{"formula": "perchloronaphthalene", "sg": "P2_1/c, no. 14", "xc": "SOGGA", "remark": "doubtful: it includes the strain energy of another functional's geometry", "formation energy per atom [eV/atom]": 0.00}
{"formula": "MgGeS2", "sg": "P4/mmm, no. 123", "xc": "PET-MAD-S 1.6 (machine-learned potential)", "formation energy per atom [eV/atom]": -0.92}
{"formula": "Cu2NiTi", "sg": "F-43m, no. 216", "xc": "PBEsol", "formation energy per atom [eV/atom]": -0.17}
{"formula": "Co3RhN", "sg": "Pm-3m, no. 221", "xc": "RPA@PBEsol", "remark": "doubtful: it includes the strain energy of another functional's geometry", "formation energy per atom [eV/atom]": 0.12}
{"formula": "AlGaBAs3", "sg": "Cm, no. 8", "xc": "MS0", "formation energy per atom [eV/atom]": -0.26}
{"formula": "ScPt5Pb2", "sg": "I4/mmm", "xc": "r2SCAN", "formation energy per atom [eV/atom]": -0.63}
{"formula": "CdMg", "sg": "Pmma, no. 51", "experimental value": "formation enthalpy = -16.3 kJ/mol for CdMg (B19)", "xc": "LDA", "formation energy per atom [eV/atom]": -0.14}
{"formula": "Nb4V4Ru4Al3Ga", "sg": "P-43m", "xc": "PET-OMat-S (machine-learned potential)", "formation energy per atom [eV/atom]": -0.33}
{"formula": "InPd3Mg4", "sg": "P4/mmm, no. 123", "xc": "HSE06", "remark": "doubtful: it includes the strain energy of another functional's geometry", "formation energy per atom [eV/atom]": -0.68}
{"formula": "Ti5C2N3", "sg": "Immm", "xc": "SevenNet-0 (machine-learned potential)", "formation energy per atom [eV/atom]": -1.47}
{"formula": "BiTh", "sg": "P6_3/mmc, no. 194", "xc": "PBEsol", "formation energy per atom [eV/atom]": -0.50}
{"formula": "Ni4VNb", "sg": "Pmmn, no. 59", "xc": "r2SCAN", "formation energy per atom [eV/atom]": -0.21}
{"formula": "Sn2ZnSr", "sg": "Cmcm, no. 63", "xc": "MS-PBEl", "remark": "doubtful: it includes the strain energy of another functional's geometry", "formation energy per atom [eV/atom]": -0.43}
{"formula": "BiSnAu2", "sg": "Cm, no. 8", "xc": "r2SCAN", "formation energy per atom [eV/atom]": -0.08}
{"formula": "Ni5MnP", "sg": "P4/mmm, no. 123", "xc": "PBEsol", "formation energy per atom [eV/atom]": -0.32}
{"formula": "Ga2Co2Ce", "sg": "I4/mmm, no. 139", "xc": "r2SCAN", "remark": "doubtful", "formation energy per atom [eV/atom]": -0.31}
{"formula": "BiIn4S3", "sg": "I4/mmm, no. 139", "xc": "LDA", "remark": "doubtful: it includes the strain energy of another functional's geometry", "formation energy per atom [eV/atom]": -0.39}
{"formula": "SnCu6Ge", "sg": "P4/mmm, no. 123", "xc": "PBEsol", "formation energy per atom [eV/atom]": 0.01}
{"formula": "TaHf8", "sg": "I4/mmm, no. 139", "xc": "r2SCAN", "formation energy per atom [eV/atom]": 0.12}
{"formula": "ZrTe3Se", "sg": "Ama2, no. 40", "xc": "r2SCAN", "formation energy per atom [eV/atom]": -0.72}
{"formula": "S2I", "sg": "C2/m, no. 12", "xc": "HSE06+D3(BJ)", "formation energy per atom [eV/atom]": 0.03}
{"formula": "Pb2SrBa3O8", "sg": "Amm2, no. 38", "xc": "LAK", "remark": "doubtful: it includes the strain energy of another functional's geometry", "formation energy per atom [eV/atom]": -2.26}
{"formula": "Bi2Sb2Se3Te3", "sg": "P2/m, no. 10", "xc": "LDA", "formation energy per atom [eV/atom]": -0.20}
{"formula": "CrTi3HfC5", "sg": "R3m, no. 160", "xc": "MS2", "remark": "doubtful: it includes the strain energy of another functional's geometry", "formation energy per atom [eV/atom]": -0.63}